OH-terminated amorphous SiO2 (4.1 OH nm⁻²), O atom (in a molecule with no bond to the surface; bonded to 2 H; accepting an H bond from O, donating an H bond to O) of intact adsorbed H2O, coverage 0.69 per nm²
functional: r²SCAN ΔSCF on r²SCAN+rVV10 geometries
remark: its lab check passed, but had no case like this; one small patch, and a learned potential made the glass; the surface is metastable, as it has a lower form
EB(O 1s) (adsorbate-free surface E_vac = 0, calibrated to one experimental line): 539.18 eV
oxygen 1s core-electron binding energy shift (ΔCEBE) from the same level in the substrate: 0.97 eV
O 1s initial-state shift vs. the substrate line: -0.10 eV
ΔBE_final(O 1s) vs. substrate peak: 1.07 eV

a-InGaZnO4, O atom (neighbours Ga at 1.86 Å (which has 4 O), Ga at 1.92 Å (5 O), Zn at 2.20 Å (5 O), In at 2.22 Å (6 O)), defect-free, quenched sample 3, 1 eV broadening, energy scale calibrated to ZnO's measured peak
functional: LAK with a full core hole on r²SCAN geometries
remark: such values missed their lab check; a learned potential made the glass
onset energy of the oxygen K-edge NEXAFS spectrum at the 0.25 Mb level: 532.91 eV
spectral centroid Ec of the oxygen K-edge absorption in the range 528 to 548 eV: 538.49 eV
O K-edge NEXAFS peak position (1st of 3): 534.8 eV
absorption peak position E_peak at the O K edge (peak 2 of 3): 538.2 eV
position of the 3rd of 3 oxygen K-edge X-ray absorption peaks: 542.8 eV

aqueous cleavage of the Si-N bond of Si(NH2)2(OH)-NHSiH3 (a cluster model of silicon nitride) by H2O2 (keeping its O-O bond), 3 further explicit waters, etchant at 1 mol/L, associative path
functional: ωB97M-V/SMD//B3LYP-D4
remark: this method missed its lab check; ωB97M-V's Si-N barriers are far below those from measured etch rates
gas-phase electronic contribution to ΔG‡ at 25 °C: -38.7 kJ mol⁻¹
continuum solvation contribution to the Gibbs energy of activation at 25 °C: 43.4 kJ mol⁻¹
zero-point energy contribution to the Gibbs free energy of activation at 25 °C: 7.7 kJ mol⁻¹
thermal correction to ΔH‡ at 25 °C (ZPE not included): -0.9 kJ mol⁻¹
entropic barrier −TΔS‡ at 25 °C: 52.0 kJ mol⁻¹

rearranged form of bare C54-TiSi2(001), after adsorbing 3.8 H per nm², 1.57 nm² cell
functional: r²SCAN+rVV10
mean Bader charge (added H bonded to 1 Si and 1 Ti): -0.68 e
mean H-Ti bond length (added H bonded to 1 Si and 1 Ti): 1.966 Å
mean H-Si bond length (added H bonded to 1 Si and 1 Ti): 1.605 Å

In-Ga-Zn oxide (amorphous, 1:1:4 metal atomic ratio), O atom (bonded to 4 Zn; to 3 Zn without the defect; 2.82 Å from the defect) at an O vacancy holding one H (charge -1; as H on metal; the missing O was bonded to 1 In and 3 Zn; nearest metals Zn at 1.6 Å, Zn at 1.8 Å, In at 2.0 Å, Zn at 2.1 Å and Zn at 3.5 Å)
functional: r2SCAN
remark: such values missed their lab check; a learned potential made the glass; it may ionize in a larger cell; metals trap two of the electrons, and in HSE06 such forms are almost never as stable as charge +1
oxygen-17 quadrupolar coupling C_Q: 2.33 MHz
η (EFG): 0.66

isolated neutral Mn–Rb atom pair, lowest electronic state found, head-on collision, by centre-of-mass energy
functional: scalar-relativistic Hartree-Fock
remark: not checked against measurements
distance of closest approach r0 at E = 1000 eV: 0.576 Å
distance of closest approach r0 at E = 3000 eV: 0.3966 Å

gas-phase DI channel e⁻ + TeO2Br2 → 2e⁻ + TeOBr2⁺ + O
functional: PBE0-D3(BJ)//ωB97X-D3(BJ)
remark: not checked against measurements
0 K thermochemical limit for the reaction: 11.81 eV

In-Ga-Zn oxide (amorphous, 1:1:2 metal atomic ratio), In atom (bonded to 5 O; 3.24 Å from the defect) at interstitial H (charge -1; as H on metal; nearest metals Ga at 1.6 Å, Zn at 2.1 Å, Zn at 3.0 Å, In at 3.2 Å and Zn at 3.3 Å)
functional: r2SCAN
remark: not checked against measurements; a learned potential made the glass; usually not the lowest form at this charge; includes a lasting rearrangement of the glass; without the cell's charged background, about 0.2 eV higher per unit of positive charge; with the core hole its sign may differ
initial-state contribution to the In 1s binding energy shift from the average over In atoms in the defect-free film: -0.03 eV
initial-state indium 1s core-electron binding energy minus that of the same atom without the defect: -0.08 eV